Calculations on Ga2B5As2Sb5 (R3m, no. 160) with HSE06 hybrid DFT yield a calculated bandgap energy of 0.00 eV. Calculations on PbCdTl2Br6 (R3, no. 146) with DD-PBE0 yield a calculated minimum direct band gap of 4.022 eV. With r2SCAN meta-GGA, we obtain for SrClBr (R-3m, no. 166) (biaxial ε∥ = +0.5%, (11-20) plane) a minimum optical phonon frequency ω_min at the Γ point (imaginary modes negative) of 60.19 cm^-1, a mean clamped-ion dielectric constant of 2.924 and a static refractive index n(0) averaged over directions of 1.710. With r2SCAN meta-GGA, we obtain for Pd7V (Fm-3m, no. 225) a net spin moment of 0.17 μ_B/atom. Calculations on L12 GaFe3 (Pm-3m, no. 221) with MACE-MPA-0 (machine-learned potential) yield a formation enthalpy of -0.09 eV/atom. With r2SCAN meta-GGA, we obtain for ZnIn2Ba3 (P4/mmm, no. 123) (remark: doubtful: the k-mesh, or the interpolation on it, may be too coarse) a cell length a of 4.118 Å and a c of 13.13 Å. Calculations on LaCaAsS (R3m, no. 160) with HSE06 hybrid DFT yield a calculated bandgap energy of 1.21 eV. Calculations on GaHf3N2 (Immm, no. 71) with r2SCAN+SOC (remark: doubtful: it includes the strain energy of another functional's geometry) yield a formation enthalpy of -1.10 eV/atom. With PET-OMat-S (machine-learned potential), we obtain for YK2RbI6 (R-3, no. 148) a Debye temperature from elastic constants of 109.9 K. Calculations on Sn2AuAg7Sb2 (Fmm2, no. 42) with TPSS (remark: doubtful: it includes the strain energy of another functional's geometry) yield an enthalpy of mixing ΔH_mix from the P4mm end members Ag4SnSb and Au4SnSb of -3.139 meV atom⁻¹. Calculations on Na3BiS4 (I-43m) with PBEsol+D3(BJ) yield a cell volume per atom of 21.2 Å³/atom. With HSE12s, we obtain for Cd2MgGe3As6 (C2, no. 5) a calculated bandgap energy of 0.00 eV.